{"formula": "ordered Sn₁.₅Ge₁.₅Pb₂", "sg": "R3m, No. 160", "xc": "GGA-PBEsol", "average DOS within approximately ±0.2 eV of the Fermi level [states/eV per atom]": 0.176}
{"formula": "Cu4 Sn1 Zn1", "sg": "F-43m, No. 216", "xc": "SCAN", "average DOS within approximately ±0.2 eV of the Fermi level [states/eV per atom]": 0.194}
{"formula": "Ag1 Ca1 Si3", "sg": "I4mm, No. 107", "xc": "r²SCAN+SOC", "average DOS within approximately ±0.2 eV of the Fermi level [states/eV per atom]": 0.202}
{"formula": "Al7 Cu1", "sg": "P-1, No. 2", "case": "on the lattice of AgAl7", "xc": "r²SCAN", "average DOS within approximately ±0.2 eV of the Fermi level [states/eV per atom]": 0.342}
{"formula": "S1 Se3 Te2 Ti3", "sg": "P3m1, No. 156", "xc": "r²SCAN+D3(BJ)", "average DOS within approximately ±0.2 eV of the Fermi level [states/eV per atom]": 0.340}
{"formula": "In4SSe3Te2", "sg": "R3m", "xc": "r²SCAN+D4", "average DOS within approximately ±0.2 eV of the Fermi level [states/eV per atom]": 0.162}
{"formula": "Co1 Li2 O2 S2 Sr2", "sg": "I4/mmm, No. 139", "case": "-0.75% uniaxial strain along [001]", "xc": "LDA", "average DOS within approximately ±0.2 eV of the Fermi level [states/eV per atom]": 0.400, "spin polarisation near the Fermi level [%]": -72.10, "highest spin magnetic moment among all atomic sites [Bohr magnetons]": 1.587}
{"formula": "C1 N3 Nb4", "sg": "P-3m1, No. 164", "xc": "r²SCAN+SOC", "average DOS within approximately ±0.2 eV of the Fermi level [states/eV per atom]": 0.281}
{"formula": "Au1 Hf1", "sg": "P4/nmm, No. 129", "case": "on the lattice of TaAu", "xc": "WC", "average DOS within approximately ±0.2 eV of the Fermi level [states/eV per atom]": 0.606}
{"formula": "Hf2 Pd1", "sg": "I4/mcm, No. 140", "xc": "HSE", "average DOS within approximately ±0.2 eV of the Fermi level [states/eV per atom]": 0.630}
{"formula": "CrAs2", "sg": "C2/m", "case": "+4.5% uniaxial strain along [001]", "xc": "OFR2", "average DOS within approximately ±0.2 eV of the Fermi level [states/eV per atom]": 0.322, "strain energy [meV/atom]": 19.29, "uniaxial stress (+ tensile, − compressive) [GPa]": 9.275}
{"formula": "PtAl4Si", "sg": "P4/mmm", "xc": "r²SCAN+rVV10", "average DOS within approximately ±0.2 eV of the Fermi level [states/eV per atom]": 0.244}
{"formula": "Ag1 Au1 Cu1 Zn1", "sg": "Pmmm, No. 47", "xc": "GGA-PBEsol", "average DOS within approximately ±0.2 eV of the Fermi level [states/eV per atom]": 0.287, "mean Fermi speed [10⁵ m/s]": 10.20, "arithmetic mean of the Voigt and Reuss shear moduli [GPa]": 35.21, "isotropic Young's modulus in the Voigt–Reuss–Hill (VRH) scheme [GPa]": 97.59, "directionally averaged bare plasma frequency [eV]": 8.360, "directionally averaged resistivity–mean free path product [10⁻¹⁶ Ω m²]": 8.062}
{"formula": "Hf1 Sn1 Ti2", "sg": "Pmmm, No. 47", "xc": "AM05", "average DOS within approximately ±0.2 eV of the Fermi level [states/eV per atom]": 1.101, "mean Fermi speed [10⁵ m/s]": 2.652}
{"formula": "Ag1 In1 Sn2", "sg": "P4/mmm, No. 123", "case": "+6.75% shear strain between [100] and [001]", "xc": "TM", "average DOS within approximately ±0.2 eV of the Fermi level [states/eV per atom]": 0.387, "mean Fermi speed [10⁵ m/s]": 9.462, "shear component of the stress tensor [GPa]": 1.310}
{"formula": "Ni2 Sc2 Si1", "sg": "Immm, No. 71", "case": "-2.25% biaxial strain in the (001) plane, other dimensions held", "xc": "HSE12s", "average DOS within approximately ±0.2 eV of the Fermi level [states/eV per atom]": 0.498, "strain energy [meV/atom]": 17.36, "mean in-plane stress σ∥ (positive = tensile) [GPa]": -8.573}
{"formula": "Co6 Ge2 Si1", "sg": "P-62m, No. 189", "xc": "PBEsol+SOC", "average DOS within approximately ±0.2 eV of the Fermi level [states/eV per atom]": 1.364, "highest spin magnetic moment among all atomic sites [Bohr magnetons]": 0.890, "largest single-atom μ_orb (magnitude) [Bohr magnetons]": 0.057}
{"formula": "Ba1 Fe1 P2 Rh1", "sg": "I-4m2, No. 119", "case": "+1% uniaxial strain along [001]", "xc": "GGA-PBEsol", "average DOS within approximately ±0.2 eV of the Fermi level [states/eV per atom]": 0.444, "strain energy [meV/atom]": 0.607, "uniaxial stress (+ tensile, − compressive) [GPa]": 1.036}
{"formula": "Ba1 La1 Mg4", "sg": "F-43m, No. 216", "xc": "BEEF-vdW", "average DOS within approximately ±0.2 eV of the Fermi level [states/eV per atom]": 0.979}
{"formula": "C2 Mo2 Nb1", "sg": "R-3m, No. 166", "xc": "GGA-PBEsol", "average DOS within approximately ±0.2 eV of the Fermi level [states/eV per atom]": 0.508, "arithmetic mean of the Voigt and Reuss shear moduli [GPa]": 133.3, "isotropic Young's modulus in the Voigt–Reuss–Hill (VRH) scheme [GPa]": 347.6, "elastic modulus C11 [GPa]": 531.2, "elastic modulus C12 [GPa]": 160.4, "elastic modulus C13 [GPa]": 199.9}
{"formula": "ordered Ti₂Se₀.₅S₀.₅", "sg": "P-6m2, No. 187", "xc": "HSE", "remark": "doubtful: the average over energy may be far from the value at the Fermi level itself, and can even change the other way", "average DOS within approximately ±0.2 eV of the Fermi level [states/eV per atom]": 0.429}
{"formula": "211 MAX phase vanadium aluminium carbide", "case": "-2% uniaxial strain along [11-20]", "xc": "LDA", "average DOS within approximately ±0.2 eV of the Fermi level [states/eV per atom]": 0.536, "strain energy [meV/atom]": 5.141, "uniaxial stress (+ tensile, − compressive) [GPa]": -6.965}
{"formula": "Hf1 Si1 Ti1", "sg": "I4/mmm, No. 139", "xc": "GGA-PBEsol", "average DOS within approximately ±0.2 eV of the Fermi level [states/eV per atom]": 0.845, "arithmetic mean of the Voigt and Reuss shear moduli [GPa]": 71.86, "isotropic Young's modulus in the Voigt–Reuss–Hill (VRH) scheme [GPa]": 185.0, "elastic modulus C11 [GPa]": 188.2, "elastic modulus C12 [GPa]": 143.0, "elastic modulus C13 [GPa]": 83.86}
{"formula": "Ti3 W5", "sg": "P-4m2, No. 115", "xc": "r²SCAN+SOC", "remark": "doubtful", "average DOS within approximately ±0.2 eV of the Fermi level [states/eV per atom]": 1.008}
{"formula": "Ba2 Ge1 Sn1 Zn2", "sg": "P-6m2, No. 187", "xc": "PBEsol+D3(BJ)", "average DOS within approximately ±0.2 eV of the Fermi level [states/eV per atom]": 0.306}
{"formula": "Sn1 Zn1", "sg": "Pm-3m, No. 221", "xc": "HSE", "average DOS within approximately ±0.2 eV of the Fermi level [states/eV per atom]": 0.407, "mean Fermi speed [10⁵ m/s]": 15.17}
{"formula": "TiMnTe4", "sg": "P-3m1", "case": "+1.5% shear strain between [11-20] and [0001]", "xc": "r²SCAN+rVV10", "average DOS within approximately ±0.2 eV of the Fermi level [states/eV per atom]": 0.489, "spin polarisation near the Fermi level [%]": 53.37, "highest spin magnetic moment among all atomic sites [Bohr magnetons]": 3.620, "strain energy [meV/atom]": 0.201, "shear component of the stress tensor [GPa]": 0.165}
{"formula": "Ag1 Cu1 Ge1 Te4 Zn1", "sg": "I-4, No. 82", "case": "+0.75% biaxial strain in the (001) plane", "xc": "LDA", "average DOS within approximately ±0.2 eV of the Fermi level [states/eV per atom]": 0.124}
{"formula": "Ni1 Ta5", "sg": "C2/m, No. 12", "xc": "LDA", "average DOS within approximately ±0.2 eV of the Fermi level [states/eV per atom]": 0.915}
{"formula": "InGa2Ge", "sg": "P4/mmm", "xc": "WC", "remark": "doubtful", "average DOS within approximately ±0.2 eV of the Fermi level [states/eV per atom]": 0.373, "mean Fermi speed [10⁵ m/s]": 11.93}
{"formula": "Al3 Au2 Y1", "sg": "P6/mmm, No. 191", "xc": "HSEsol", "average DOS within approximately ±0.2 eV of the Fermi level [states/eV per atom]": 0.226}
{"formula": "Zr3In3Al2", "sg": "P-62m", "case": "on the lattice of Ti3In3Al2", "xc": "optB88-vdW", "average DOS within approximately ±0.2 eV of the Fermi level [states/eV per atom]": 0.589}